{"compound": "(0001)-oriented α-Al2O3 with a hydroxylated surface (15.3 bridging OH sites/nm²)", "system": "band of the Mo-F stretch of F bonded to Mo (mixed with the bend of OH bonded to two Al; the lower in wavenumber of 2 such; one mode per cell) at the reacting site before the step O-H* + O-MoF5* → (O)2MoF4* + HF (earlier: MoF6 binds at O-H and loses F as HF), in-plane cell area of 1.4 nm²", "method": "r²SCAN+rVV10", "remark": "not checked against measurements; less sure, as it couples to atoms that were held", "infrared band strength per cell for out-of-plane polarisation [km/mol]": 8.4}
{"compound": "a free-standing (001) film of 6 cation layers cut from polar orthorhombic (Pca21) ZrO2", "system": "polar axis c, with 2 H2O taken up on each face per 27 Å² cell, faces named by its polarization as cut", "method": "r²SCAN on r²SCAN+rVV10 geometries", "remark": "not checked against measurements; the film left that phase as it relaxed, and what it became depends on the search", "surface excess energy per unit area relative to the parent crystal and gaseous H2O at 0 K, averaged over both sides [J m-2]": -0.203, "ΔE vs. bulk m-phase (P21/c) and free H2O at 0 K [meV per cation]": -6.5}
{"compound": "non-crystalline InGaZnO4", "system": "In atom (neighbours O at 2.13, 2.17, 2.18, 2.25, 2.32 and 2.50 Å; nearest metal Zn at 3.06 Å; 4.35 Å from the defect) at an O vacancy (charge +1; the missing O was bonded to 1 In, 1 Ga and 2 Zn; nearest metals Zn at 1.6 Å, Ga at 1.9 Å, Zn at 2.3 Å, In at 3.0 Å and Ga at 3.2 Å)", "method": "HSE06 on r²SCAN geometries", "remark": "a learned potential made the glass; the structure isn't a minimum in HSE06; this form is never the stable one in HSE06", "spin-up minus spin-down s-electron count in the atomic PAW sphere [electrons]": 0.002, "p contribution to the atom's net spin in its projector augmented-wave (PAW) sphere [electrons]": 0.000, "d-orbital spin population in the atom's PAW sphere [electrons]": 0.000}
{"compound": "clean TiN(100) surface", "system": "reaction [C6H5N]H* + MoCp2H2 → [C6H5N]MoH(C5H5)2* + H2 (MoCp2H2 = bis(cyclopentadienyl)dihydridomolybdenum) at a full inhibitor layer of aniline (bound by aniline → C6H6N* + ½ H2; 4.5 per nm²), less one molecule per cell,, A = 1.78 nm² per cell", "method": "optB88-vdW//r²SCAN+rVV10", "remark": "not checked against measurements; other bonds change too", "adsorbed-product state energy with respect to the isolated reactants [eV]": 1.06, "reaction energy including product desorption, relative to the separated reactants [eV]": 1.01}
{"compound": "gas-phase DEA reaction TiCl2(NH3) + e⁻ → TiCl(NH3) + Cl⁻", "method": "CCSD(T)//ωB97X-D3(BJ)", "remark": "not checked against measurements; a ground state's spin is unsure", "thermodynamic threshold energy at 0 K [eV]": 1.83}
{"compound": "third transition state in the aqueous cleavage of the Si-O bond of Si(OSiH3)2(OH)-OSiH3 (a cluster model of SiO2) by water (helped by NH4⁺)", "system": "3 further explicit waters, etchant at 1 mol/L, associative path; at this point: Si-O breaks", "method": "B3LYP-D4/C-PCM", "Si(central)–O(leaving) bond length [Å]": 2.195, "magnitude of the imaginary vibrational frequency [1/cm]": 87}
{"compound": "a single Cu adatom on one layer of pseudomorphic Au on W(110)", "method": "r²SCAN+rVV10", "remark": "the added element's arrangement is assumed", "shortest distance to an Au atom at the transition state of the lowest-barrier hop [Å]": 2.46, "Δz from the clean surface's topmost atom, at the saddle point of the hop with the lowest activation energy [Å]": 1.96, "QTAIM (Bader) charge at the saddle point of the lowest-barrier hop [e]": 0.22, "absolute value of the Hirshfeld-projected spin moment on the adatom, easiest-hop TS [μB]": 0.00}
{"compound": "amorphous indium gallium zinc oxide with an atomic ratio of In:Ga:Zn = 1:3:2", "system": "O atom (bonded to 1 In, 1 Ga and 2 Zn; 3.34 Å from the defect) at an O vacancy (charge +2; the missing O was bonded to 2 In and 1 Zn; nearest metals In at 2.2 Å, In at 2.5 Å, Zn at 2.7 Å, Ga at 3.4 Å and Ga at 3.5 Å)", "method": "LAK on r²SCAN geometries", "remark": "such values missed their lab check; a learned potential made the glass; includes a lasting rearrangement of the glass; the sign means little, as η is near 1", "C_Q(¹⁷O) [MHz]": -1.73}
{"compound": "β-Si3N4(0001) covered with NH2 (6.0 nm⁻²) and NH (6.0 nm⁻²)", "system": "band of the C-H stretch of CH bonded to two C and Hf (8 modes per cell) at the reacting site after the step N-H* + Hf(MeCp)2Me(OMe) → N-Hf(MeCp)2(OMe)* + CH4, in-plane cell area of 1.5 nm²", "method": "DFT-PBEsol", "remark": "not checked against measurements; the product may have lower forms", "infrared band strength per cell for out-of-plane polarisation [km/mol]": 11}
{"compound": "OSG (SiCOH) with one methyl group per Si atom (modeled as Si22C22O33H66)", "system": "one CO2 molecule, at the bottleneck of one simulation cell, centered 2.23 Å from the nearest atom of the unperturbed glass, shortest guest–host contact O···H 2.40 Å", "method": "r²SCAN on r²SCAN+rVV10 geometries", "remark": "not checked against measurements; the glass is a bond-switching model; one of the path's saddles is unconfirmed, so the barrier may be too low", "ETS − E_gas for permeation (TS: highest point of the easiest path through the glass, gas: free-gas reference state) [eV]": 0.15, "diffusion energy barrier ΔE_diff (top of the easiest pathway through the glass, with the lowest-energy site as zero) [eV]": 0.28}
{"compound": "gaseous SiH2(NHMe2)", "system": "name: (dimethylamine)dihydridosilicon", "method": "r²SCAN-D4//ωB97X-D3(BJ)", "remark": "not checked against measurements", "vertical IP [eV]": 7.17, "adiabatic IE [eV]": 6.55}
{"compound": "gallium zinc oxide (amorphous, 1 Ga per 1 Zn)", "system": "Ga atom (bonded to 4 O at 1.84 to 1.92 Å), quenched structure 2, no defects", "method": "DFT-r2SCAN", "remark": "such values missed their lab check; a learned potential made the glass", "gallium-71 quadrupolar coupling C_Q [MHz]": 19.4, "electric-field-gradient (EFG) asymmetry η": 0.64}
{"compound": "(101) surface of α-cristobalite SiO2 with 4.9 Q³ silanols/nm²", "system": "gain peak (mostly the O-C stretch of CH3 bonded to O) in the infrared difference spectrum (after less before, reacting groups only, field normal to the surface, 20 cm-1 line width) of the step O-H* + Hf(OMe)4 → O-Hf(OMe)3* + MeOH, in-plane cell area of 1.6 nm²", "method": "r²SCAN+rVV10", "remark": "such values missed their lab check in r2SCAN+rVV10; the product may have lower forms", "harmonic vibrational frequency [1/cm]": 1213}
{"compound": "Sn + Tl system (two neutral atoms in free space)", "system": "head-on impact, CM-frame energies, lowest electronic state obtained", "method": "scalar-relativistic LDA", "remark": "not checked against measurements", "classical turning point at 300 eV [Å]": 1.029, "classical turning point at 1000 eV [Å]": 0.771, "classical turning point at 3000 eV [Å]": 0.567}
{"compound": "SnO2(110) (rutile, fluorinated, F coverage 9.3 nm⁻²)", "system": "reaction Sn* + F* + HCOOH(g) → Sn(HCOO)* + HF(g) at a top Sn atom (originally bonded to 5 O and 1 F), surface area of 1.29 nm² per cell", "method": "rev-vdW-DF2//r²SCAN+rVV10", "remark": "not checked against measurements; a state may be metastable; sensitive to the slab's thickness", "reaction energy of the ligand's uptake [eV]": 0.11}
{"compound": "4H-SiC", "space_group": "P6_3mc", "system": "vacancy–Ti defect pair (VC–TiSi), 4H polytype, charge -1, spin 1/2, on the hexagonal site of C and the quasi-cubic site of Si, about Cs symmetry, nucleus: Ti with 3 C at 2.07 to 2.19 Å and 1 Si at 2.63 Å, part of the defect and with the most spin", "method": "DD-PBE0 on HSE06 geometries", "remark": "transition-metal guests' couplings missed their lab check; the orbital term is left out, and may be large", "dipolar hyperfine constant T for ⁴⁷Ti (A∥ = a_iso + 2T) [MHz]": -8.43}
{"compound": "non-crystalline Ga2O3", "system": "Ga atom (bonded to 5 O; 3.61 Å from the defect) at interstitial H (charge -1; as H on metal; nearest metals Ga at 1.7 Å, Ga at 1.8 Å, Ga at 2.6 Å, Ga at 3.2 Å and Ga at 3.4 Å)", "method": "HSE06 on r²SCAN geometries", "remark": "such values missed their lab check; a learned potential made the glass; usually not the lowest form at this charge; the sign means little, as η is near 1", "gallium-71 quadrupolar coupling C_Q [MHz]": 17.6}
{"compound": "gas-phase dissociation HfCp(OMe)2⁺ → Hf(OMe)2 + Cp⁺", "method": "ωB97M-V//ωB97X-D3(BJ)", "remark": "not checked against measurements", "energy of dissociation at 0 K [eV]": 6.81}
{"compound": "GeO2 on Ge(001) (model 2)", "system": "mean line of the regular O atoms inside the amorphous GeO2 in a stack", "method": "PBEsol ΔSCF on HSE06 geometries", "remark": "one small model of the interface", "O 1s core-level binding energy referenced to the Ge VBM, calibrated against one measured line [eV]": 531.68}
{"compound": "reaction AlH2(EtCp)* → AlH(EtCp)* + H* on Al/Co-terminated CoAl(110)", "method": "harmonic transition-state theory on rev-vdW-DF2", "remark": "this method missed its lab check on barriers", "log10(k1/s⁻¹), forward step, T = 200 °C": 12.9, "log10(k1/s⁻¹), forward step, T = 300 °C": 12.9, "log10(k1/s⁻¹), forward step, T = 400 °C": 13.0, "log10(k_rev/s⁻¹) at 300 °C, per site at unit coverages": 12.5, "base-10 logarithm of the reactive sticking coefficient at 300 °C": 0.0}
{"compound": "amorphous HfO2 surface with an OH density of 6.7 nm⁻²", "system": "etch step *Hf + *OH + HI(g) → *Hf-I + H2O(g) (HI turning OH into H2O), surface area of 1.19 nm² per cell", "method": "rev-vdW-DF2//r²SCAN+rVV10", "remark": "not checked against measurements; one patch of a glass that a learned potential made", "reaction energy at infinite separation of both reactants and products [eV]": -0.44, "most favorable ΔEr among the sites examined, with reactants and products both at infinite separation [eV]": -0.57, "energy of the adsorbed product state with respect to the separated reactants [eV]": -1.15, "desorption energy of the volatile product [eV]": 0.71}
{"compound": "substitutional Cu on the Ta site in amorphous Ta2N", "system": "mean value over the sites sampled", "method": "PBEsol on r²SCAN geometries", "remark": "not checked against measurements; a learned potential made the glass; only 1 site gave a value; sites were chosen for an easy hop of the host's atom", "vacancy exchange barrier with a neighboring Ta vacancy [eV]": 0.24}
{"compound": "HfN", "space_group": "Fm-3m", "system": "F bound to the Hf vacancy, 3 Hf and 4 N around the fluorine atom", "method": "PBEsol on rescaled r²SCAN geometries", "remark": "not checked against measurements", "ZPE-uncorrected E_bind(F_i–vacancy) with attraction taken as positive [eV]": 1.63, "F–vacancy binding energy (relative to interstitial F, positive for attraction, with r2SCAN ZPE correction) [eV]": 1.65}
{"compound": "removal of one fluorine atom from an isolated CH2FCF3 molecule to leave CF3CH2", "system": "parent molecule: 1,1,1,2-tetrafluoroethane", "method": "ωB97M-V//ωB97X-D3(BJ)", "remark": "not checked against measurements", "ΔE_diss(0 K) [eV]": 4.72}
{"compound": "the aqueous cleavage of the Ge-Ge bond of Ge(SiH3)2(OH)-GeH3 (a cluster model of SiGe) by water", "system": "3 further explicit waters, in pure water, associative path", "method": "r²SCAN-D4/SMD//B3LYP-D4", "remark": "this method missed its lab check", "Gibbs free energy of the reactant complex relative to the separated reactants at 25 °C [kJ/mol]": 12.1, "Gibbs free energy at 25 °C of adduct intermediate Int1 referenced to the infinitely separated reactants [kJ/mol]": 116.3, "G(TS2) − G(separated reactants) for the Ge–Ge bond-breaking step at 25 °C [kJ/mol]": 135.9, "second-intermediate free energy referenced to the free reactants (bond broken, entering group bonded to the centre, 25 °C) [kJ/mol]": 131.0, "free energy of the third intermediate, with the bond cleaved and a new group attached to the centre, with respect to the isolated reactants at 25 °C [kJ/mol]": 124.6, "ΔG of the product complex vs. separated reactants (25 °C) [kJ/mol]": 21.7}
{"compound": "P at the Mo Σ3 (111) symmetric tilt GB with [1-10] tilt axis (bcc)", "system": "1 solute atom per 0.69 nm²", "method": "DFT-r2SCAN", "remark": "this method missed its lab check", "ΔE_seg for the most stable segregation site, bulk Mo substitutional reference (negative = attractive) [eV]": -1.83}
{"compound": "otherwise H-covered GaN(0001)", "system": "reaction SiH2(g) + NH2* → NH(SiH3)* (insertion in a surface bond) at a surface Ga atom, H on three top atoms in four, a neighbouring Ga bears H, 1.05 nm² cell", "method": "r²SCAN+rVV10", "remark": "not checked against measurements; a higher saddle may lie on the way; a structure isn't fully relaxed; the surface rearranged as it relaxed", "transition state energy with respect to the isolated reactants [eV]": -0.76}
{"compound": "glassy Hf2Si2O5N2", "system": "reaction Si-N + NH3 → Si-NH2 + H-N of one molecule with one Si-N bond, at one 1.7 Å bond picked as typical, with the attacked Si bonded to 2 O and 2 N, and the leaving N to 3 Si at angles of 122° and 123° to the bond, with the molecule beside it, before it reacts", "method": "r²SCAN+rVV10", "remark": "a learned potential made the glass; other bonds change too", "net charge on the attacked Si by Bader partitioning [e]": 3.18, "partial charge (Bader) on the leaving N [e]": -2.33, "Bader charge of the nitrogen from the molecule [e]": -1.30, "AIM charge on the hydrogen atom being transferred [e]": 0.45}
{"compound": "zincblende AlAs", "system": "Ti substitutional on Al (TiAl)", "method": "r²SCAN with HSE06 band edges", "remark": "this method missed its lab check", "highest thermodynamically stable charge state [e]": 1, "lowest stable defect charge state [e]": -1}
{"compound": "diamond cubic Si", "space_group": "Fd-3m", "system": "Sn–vacancy pair (VSi–SnSi), charge -1, spin 1/2, about C2h symmetry, nucleus: Si with 4 Si at 2.35 to 2.36 Å, 3.9 Å from the atom with the most spin, mean of 4 alike", "method": "DD-PBE0 on HSE06 geometries", "remark": "sensitive to the k-mesh; the isotropic part lacks core polarization", "²⁹Si isotropic hyperfine coupling constant [MHz]": -6.56, "silicon-29 dipolar hyperfine coupling constant (A∥ − A_iso)/2 [MHz]": -2.28}
{"compound": "layered hexagonal (held flat) GaN with Sc on 33.3% of the cation sites", "system": "clamped to the wurtzite phase's (0001) plane at 0% biaxial strain, one quasi-random Ga32Sc16N48 cell", "method": "HSE06 on r²SCAN+rVV10 geometries", "remark": "not checked against measurements", "valence band maximum relative to that of the wurtzite film, aligned at the anions [eV]": 0.82, "bottom of the conduction band relative to that in the wurtzite film after aligning at the anion sites [eV]": 0.33}
{"compound": "polar orthorhombic (Pca21) HfO2 with La on 12.5% of the cation sites and Nb on 12.5% of the cation sites", "system": "0 GPa, one Hf24La4Nb4O64 quasirandom supercell, lowest of the unconstrained ferroelectric switching paths found, 32 formula units", "method": "r²SCAN+rVV10", "remark": "not checked against measurements", "ferroelectric switching barrier [meV per formula unit]": 4.0}